Computed values

Formula & Symmetry & Functional & B$_0$ [GPa] \\
\hline
Cs$_3$AuGe$_4$ & Pmmn & r²SCAN & 18 \\
ZrAsTe & Immm & r²SCAN & 69 \\